We ran HSE06-D3(BJ)//r2SCAN+rVV10 on the reaction N-H* + WF6 → N-WF5* + HF (first ligand exchange) on (10-10)-oriented beta-Si3N4 with surface concentrations of 4.5 NH2/nm2 and 4.5 NH/nm2 (simulation box cross-sectional area: 1.32 nm2) and found that its calculated gap of the thin slab with its surface states (before the step) is 4.67 eV, its highest occupied level of the slab (before the step, relative to vacuum) is -5.52 eV and its lowest unoccupied level of the slab (before the step, relative to vacuum) is -0.85 eV. We ran hybrid DFT (HSE06) on O_i close to the Ge(001)–HfO2 boundary (0.5 Å into the Ge from interface 1, the upper (001) face of Ge against HfO2, bonded to 2 Ge at charge +2, bonded to 1 Ge + 1 Hf at charge -2) (remark: one site in one model; one charge is only metastable; includes a wider rearrangement of the stack; not converged with the cell's size; this method missed its lab check) and found that its transition level above valence band of Ge (+2/+1) is 0.72 eV, its transition level below conduction band of Ge (+2/+1) is -0.05 eV, its transition level above valence band of amorphous HfO2 (+2/+1) is 2.60 eV, its transition level below conduction band of amorphous HfO2 (+2/+1) is 2.95 eV, its transition level above valence band of Ge (+1/0) is -0.03 eV and its transition level below conduction band of Ge (+1/0) is 0.70 eV. When Nb_3 cluster on the hydroxylated (-111) surface of monoclinic HfO2 with 2.3 nm⁻² terminal OH and 2.3 nm⁻² bridging OH (adsorbed without reacting with the surface) is calculated with rev-vdW-DF2 (remark: the same calculation in r2SCAN+rVV10 missed its lab check; may include a change of the surface itself; rests on an intact structure that is metastable against reacting with the surface), the energy of the heaped or upright form less the flat-lying form is 0.73 eV. When the reaction Y-O + H2 → Y-H + H-O of one molecule with one Y-O bond in amorphous Y2O3 (at one 2.49 Å bond picked as typical, with the attacked Y bonded to 5 O, and the leaving O to 4 Y at angles of 102°, 114° and 115° to the bond) is calculated with r2SCAN+rVV10 (remark: this method missed its lab check on reaction energies; a learned potential made the glass; other bonds change too; the search is unsure in glasses with a metal; the molecule falls apart with no barrier), the reaction energy (from the free gas and the empty glass, negative if favourable) is 0.81 eV. When O_Se in Ge4Se3S (P-1) (ordered-alloy cell, site 2i, Ge coordination number 3, mean interatomic distance to these Ge atoms 2.56 Å) is calculated with DD-RSH-CAM, the distance from the O atom to its nearest neighbour, Ge (charge 0) is 1.97 Å, the displacement of the O atom from the lattice site (charge 0) is 0.62 Å, the distance from the O atom to its nearest neighbour, Ge (charge -2) is 1.87 Å and the displacement of the O atom from the lattice site (charge -2) is 0.85 Å. When H_i-Zn_Al in alpha-Al2O3 (charge +1, spin 1/2, about C1 symmetry, nucleus: O with 3 Al at 1.89 to 1.98 Å, with the most spin) is calculated with DD-PBE0 on HSE06 geometries, the isotropic ¹⁷O hyperfine coupling a is -57.4 MHz, the axial ¹⁷O hyperfine coupling b (A∥ = a + 2b) is -120 MHz, the quadrupole coupling eQVzz/h of ¹⁷O is -12.9 MHz and the net spin on the atom (in its Voronoi cell) is 0.769 electrons. We ran r2SCAN+rVV10//rev-vdW-DF2 on the H-transfer step from adsorbed CH3C(O)2CHC(CH2)O to the Rh(100) surface, CH3C(O)2CHC(CH2)O* → CH3C(O)2CHC(CH)O* + H* (remark: the same calculation in rev-vdW-DF2 missed its lab check) and found that its activation barrier from the adsorbed reactant is 0.85 eV. When the reaction O-AlMe(OiPr)* + OH → O-Al(OH)(OiPr)* + Me (ligand's substitution by a radical; following O-H* + AlMe2(OiPr) → O-AlMe(OiPr)* + CH4; the grafted Al is bonded to one O and one OH of the surface) on SiO2(101) surface (α-cristobalite) bearing 4.9 OH/nm² as single silanols (slab model with a 1.63 nm² lateral cell) is calculated with r2SCAN+rVV10 (remark: the saddle may be that of another motion), the Bader charge of the reacting Al atom at the transition state is 2.56 e, the Bader charge of the reacting C atom at the transition state is -0.22 e and the Bader charge of the reacting O atom at the transition state is -1.38 e. When an In dangling bond on an In atom backed by two As and two O, near the interface of Al2O3 with In-terminated InAs(001) (1.0 Å into the InAs from interface 1, the upper cation-terminated (001) face of InAs against Al2O3, total charge +1, reaction: In-H → bare In + H in a nearby bond) is calculated with DFT (r2SCAN) (remark: one path at one site in one model; the bonds that change differ from those named; may include a change elsewhere in the stack; not checked against measurements), the energy of the transition state relative to the neutral passivated site alone and a hole at the valence edge of InAs is 0.32 eV. We ran binary-encounter-Bethe (BEB) theory on G0W0 levels//ωB97X-D3(BJ) on gaseous HfCpBr2 (name: dibromo(cyclopentadienyl)hafnium) (remark: not checked against measurements) and found that its peak total electron-impact ionization cross section is 25.2 Å² and its electron energy at the peak of the ionization cross section is 64 eV. We ran DFT (r2SCAN) on an O atom (bonded to 2 In and 2 Zn; 3.74 Å from the defect) at interstitial H (charge +1; as a hydroxyl; nearest metals Zn at 2.5 Å, In at 2.6 Å, Zn at 2.6 Å, Zn at 2.6 Å and In at 3.0 Å) in amorphous indium zinc oxide with an atomic In:Zn ratio of 1:2 (remark: not checked against measurements; a learned potential made the glass; includes a lasting rearrangement of the glass; without the cell's charged background, about 0.2 eV higher per unit of positive charge; with the core hole its sign may differ) and found that its initial-state O 1s binding-energy shift (relative to its element's mean in the defect-free film) is 0.39 eV and its initial-state O 1s binding-energy shift (relative to the same atom without the defect) is 0.09 eV. When EtOH adsorbed on bare 4H-SiC(11-20) (coverage 0.93 per nm², reacted: split into C2H5O (on Si) and H (on C), 1 O-H bond opened) is calculated with ωB97M-V//r2SCAN+rVV10 (remark: the same calculation in r2SCAN+rVV10 missed its lab check; other products may be lower), the reactive adsorption energy from the gas (negative if exothermic) is -3.56 eV.